DFT results

According to HSEsol, HfTiS2Se2 (P2/m) (on the lattice of HfZrS2Se2) has a calculated energy band gap of 0.94 eV.

At the r2SCAN+rVV10 level, ZrTa2C3 (I4/mmm) (+2.4% uniaxial strain along [100]) shows a density of states N(E) averaged over approximately E$_F$ ± 0.2 eV of 0.291 states/eV per atom.

According to MS0, W3Pt (Pm-3n) has a density of states N(E) averaged over approximately E$_F$ ± 0.2 eV of 0.851 states/eV per atom.

At the r2SCAN meta-GGA level, L12 VRh$_3$ (-0.8% biaxial strain in the (001) plane) shows a ⟨v$_F$⟩ of 5.128 10⁵ m/s, an energy difference ΔE with respect to the unstrained lattice of 2.594 meV atom⁻¹ and an average in-plane stress (σ$_{xx}$ + σ$_{yy}$)/2 (tensile > 0) of -3.863 GPa.

According to r2SCAN meta-GGA, MnFe$_6$Ge (P-6m2) has a volume per atom of 12.7 Å3/atom.

At the DFT (PBEsol) level, GaAl2Sb3 (P3m1) shows a Debye temperature from elastic wave velocities of 271.9 K.

According to WC, LaSH (P-6m2) (at 3 GPa) has a direction-averaged hole mass m$_h$ (harmonic mean) of 0.417 mₑ.

At the GLLB-SC level, Cd$_5$Pb$_3$S$_7$Te (Cm) shows a calculated lowest direct band-gap energy E$_{dir}$ of 3.049 eV.